Computed values

* BiVC₂ in P3m1, No. 156: GGA-PBE density of states within about 0.2 eV of the Fermi level 0.478 states/eV per atom
* RuCo5 in P2/m, +1% uniaxial strain along [010], other dimensions held: revPBE density of states within about 0.2 eV of the Fermi level 1.348 states/eV per atom, spin polarisation near the Fermi level -47.58 %, largest spin moment on one atom 1.841 μB
* SnHg₃S₄ in P4/mmm, No. 123: LDA density of states within about 0.2 eV of the Fermi level 0.263 states/eV per atom
* palladium diselenide (PdSe₂) in P6₃/mmc, No. 194: rVV10 density of states within about 0.2 eV of the Fermi level 0.606 states/eV per atom, energy relative to the Pbca structure 229.2 meV/atom
* stannite Cu2MnSnSe4 in I-42m: GGA-PBEsol density of states within about 0.2 eV of the Fermi level 0.210 states/eV per atom, spin polarisation near the Fermi level 9.48 %, largest spin moment on one atom 4.007 μB
* fluorite-type CoSi2 in Fm-3m, +4.5% shear strain between [001] and [110]: GGA-PBE density of states within about 0.2 eV of the Fermi level 0.358 states/eV per atom, mean Fermi velocity 7.110 10⁵ m/s, energy relative to the unstrained cell 7.511 meV/atom, shear stress 3.994 GPa
* LiRuZn₂ in Fm3̄m, No. 225: RPBE density of states within about 0.2 eV of the Fermi level 0.436 states/eV per atom, mean Fermi velocity 5.329 10⁵ m/s
* V₂CSi in R3̄m, No. 166: r²SCAN density of states within about 0.2 eV of the Fermi level 0.946 states/eV per atom, mean Fermi velocity 2.853 10⁵ m/s
* tetragonal perovskite SRO in I4/mcm, No. 140, -1.2% [110] uniaxial strain: LDA density of states within about 0.2 eV of the Fermi level 0.771 states/eV per atom, spin polarisation near the Fermi level -10.03 %, largest spin moment on one atom 0.662 μB, energy relative to the unstrained cell 0.918 meV/atom, uniaxial stress, positive in tension -2.557 GPa [experiment: unstrained SrRuO3 (perovskite, Pnma): ordered moment = 1.4 μB (for Ru, neutron diffraction)]
* HfPtS2Te2, sheet, +2% uniaxial strain in its plane, at right angles to a shortest lattice vector: GGA-PBEsol density of states within about 0.2 eV of the Fermi level 0.260 states/eV per atom, energy relative to the unstrained cell 1.511 meV/atom, uniaxial stress, positive in tension 0.755 N/m
* PtZnSn₂ in P3̄m1, No. 164: GGA-PBE density of states within about 0.2 eV of the Fermi level 0.411 states/eV per atom, mean Fermi velocity 8.501 10⁵ m/s
* RuCrCN in P6₃mc, No. 186: AM05 density of states within about 0.2 eV of the Fermi level 0.664 states/eV per atom
* Cd₄As₂S in P3m1, No. 156: GGA-PBE density of states within about 0.2 eV of the Fermi level 0.081 states/eV per atom
* fluorite IrO2 in Fm-3m: LDA density of states within about 0.2 eV of the Fermi level 0.468 states/eV per atom, mean Fermi velocity 4.560 10⁵ m/s
* LaMnRuSi₂ in I4̄m2, No. 119, +1.5% [100] uniaxial strain: r²SCAN density of states within about 0.2 eV of the Fermi level 0.313 states/eV per atom, spin polarisation near the Fermi level 25.06 %, largest spin moment on one atom 3.116 μB
* Hf3Ti2N5 in C2/m, +1.5% biaxial strain in the (100) plane: GGA-PBE density of states within about 0.2 eV of the Fermi level 0.396 states/eV per atom, energy relative to the unstrained cell 7.101 meV/atom, mean in-plane stress, positive in tension 6.808 GPa
* CoPtNi₂Si₄ in Pm, No. 6, +1% [001] uniaxial strain: r²SCAN density of states within about 0.2 eV of the Fermi level 0.264 states/eV per atom, energy relative to the unstrained cell 0.800 meV/atom, uniaxial stress, positive in tension 2.106 GPa
* NbP in Pnma: GGA-PBE density of states within about 0.2 eV of the Fermi level 0.386 states/eV per atom
* B2 ruthenium aluminide, -1.2% [110] uniaxial strain: GGA-PBEsol density of states within about 0.2 eV of the Fermi level 0.766 states/eV per atom, mean Fermi velocity 5.745 10⁵ m/s, energy relative to the unstrained cell 1.856 meV/atom, uniaxial stress, positive in tension -3.741 GPa
* HfRhSn in P6̄2m, No. 189: GGA-PBEsol density of states within about 0.2 eV of the Fermi level 0.539 states/eV per atom
* Pt3Au in Pm-3m: GGA-PBEsol density of states within about 0.2 eV of the Fermi level 1.043 states/eV per atom, mean Fermi velocity 4.055 10⁵ m/s
* RhCo2Ag in P3m1: revPBE density of states within about 0.2 eV of the Fermi level 0.784 states/eV per atom, mean Fermi velocity 3.762 10⁵ m/s, spin polarisation near the Fermi level -35.44 %, largest spin moment on one atom 1.873 μB
* TmLi2In in Fm-3m: PW91 density of states within about 0.2 eV of the Fermi level 2.319 states/eV per atom, mean Fermi velocity 0.979 10⁵ m/s, spin polarisation near the Fermi level -83.17 %, largest spin moment on one atom 1.364 μB
* NbMo in Cmm2, No. 35, -1.5% equibiaxial strain in (001): LDA density of states within about 0.2 eV of the Fermi level 0.651 states/eV per atom
* Pb₃ZnTe₄ in Cmmm, No. 65, cell parameters taken from Cd₃ZnTe₄: WC density of states within about 0.2 eV of the Fermi level 0.104 states/eV per atom
* WZrS₄ in P6̄m2, No. 187, cell parameters taken from WMoS₄: PBE+D3(BJ) (remark: doubtful) density of states within about 0.2 eV of the Fermi level 0.188 states/eV per atom
* Mn₂PtNi₅ in Pmmm, No. 47: r²SCAN density of states within about 0.2 eV of the Fermi level 0.511 states/eV per atom, spin polarisation near the Fermi level -14.17 %, largest spin moment on one atom 3.639 μB
* ScB3N4 in Pmm2, on the lattice of AlB3N4: LDA density of states within about 0.2 eV of the Fermi level 0.166 states/eV per atom
* Cs₂AuF₄ in I4/mmm, No. 139, +1.2% equibiaxial strain in (001): GGA-PBEsol density of states within about 0.2 eV of the Fermi level 0.340 states/eV per atom, energy relative to the unstrained cell 0.279 meV/atom, mean in-plane stress, positive in tension 0.574 GPa
* PdAu₃ in C2/m, No. 12, +0.8% equibiaxial strain in (100): GGA-PBE density of states within about 0.2 eV of the Fermi level 0.347 states/eV per atom, mean in-plane stress, positive in tension 1.216 GPa
* PtGe₃Se₃Te in P4/mmm, No. 123, +1% [110] uniaxial strain: LDA (remark: doubtful) density of states within about 0.2 eV of the Fermi level 0.256 states/eV per atom
* SnGe9 in R3m, -3.6% uniaxial strain along [1-100], other dimensions held: GGA-PBEsol (remark: doubtful: the k-mesh, or the interpolation on it, may be too coarse) density of states within about 0.2 eV of the Fermi level 0.056 states/eV per atom